Calculated properties

[DFT-r2SCAN] Ag8Ga2Sn intermetallic [Imm2, No. 44]: states at Fermi level with spin-orbit coupling = 0.27 per eV per atom
[DFT-r2SCAN] MgPd4Sn2 intermetallic [R-3m, No. 166]: states at Fermi level with spin-orbit coupling = 0.43 per eV per atom
[DFT-r2SCAN] SrNiOsP2 (strontium nickel osmium phosphide) [I-4m2, No. 119]: states at Fermi level with spin-orbit coupling = 0.58 per eV per atom
[DFT-r2SCAN] RhInSn intermetallic [I4/mmm, No. 139]: states at Fermi level with spin-orbit coupling = 0.53 per eV per atom